DFT results

According to DFT-r2SCAN, MgAg2Sb (I4/mmm) has a ρ of 7.51 g/cm^3, a formation energy ΔEcp relative to the most competing phases of 138 meV per atom, an E_coh of 2.58 eV/atom and a total density of states (TDOS) at EF of 0.26 per eV per atom.
At the r²SCAN+rVV10 level, Rb12Th6Se19 (P1) (no spin) shows a ρ of 5.12 g/cm^3 and an E_coh of 4.45 eV/atom.
According to r²SCAN+U, Li4Fe2TeO8 (Pbam) has a ρ of 4.23 g/cm^3 and a formation energy ΔEcp relative to the most competing phases of 59 meV per atom.
At the DFT-r2SCAN level, Li2BaTb3ScTe6 (R3m) shows a ρ of 6.34 g/cm^3, a formation energy ΔEcp relative to the most competing phases of 58 meV per atom and a total density of states (TDOS) at EF of 0.39 per eV per atom.
At the DFT-r2SCAN level, MnTi2O4 (Pnnm) shows a ρ of 4.56 g/cm^3, a formation energy ΔEcp relative to the most competing phases of 32 meV per atom and an E_coh of 6.25 eV/atom. As measured, MnTi2O4 (spinel, Fd-3m) has a density of 4.37 g/cm³ (pycnometry).
According to DFT-r2SCAN, the potassium thorium boride K6ThB48 (Pm-3m) has a ρ of 2.79 g/cm^3, a formation energy ΔEcp relative to the most competing phases of 31 meV per atom, an E_coh of 5.73 eV/atom and a total density of states (TDOS) at EF of 0.13 per eV per atom.
At the r²SCAN+rVV10 level, Cs2BaPbCl6 (P21/c) shows a ρ of 3.74 g/cm^3 and an E_coh of 3.73 eV/atom.
According to r²SCAN+U, the barium lutetium titanium oxide Ba6Lu2Ti4O17 (P6_3/mmc) has a ρ of 6.10 g/cm^3 and a formation energy ΔEcp relative to the most competing phases of -18 meV per atom.
At the r²SCAN+U level, KHf2V3O12 (R-3c) shows a ρ of 4.08 g/cm^3 and a formation energy ΔEcp relative to the most competing phases of -27 meV per atom.
According to DFT-r2SCAN, ScHS (I41md) has a ρ of 3.46 g/cm^3, a formation energy ΔEcp relative to the most competing phases of 17 meV per atom and an E_coh of 4.66 eV/atom.
At the r²SCAN+rVV10 level, K3LiCuSiAs3 (P2_1/m) shows a ρ of 3.23 g/cm^3, a formation energy ΔEcp relative to the most competing phases of 27 meV per atom and an E_coh of 3.03 eV/atom.
According to DFT-r2SCAN, SrCuBS4 (P4_2/mnm) has a ρ of 3.02 g/cm^3, a formation energy ΔEcp relative to the most competing phases of 55 meV per atom and an E_coh of 4.33 eV/atom.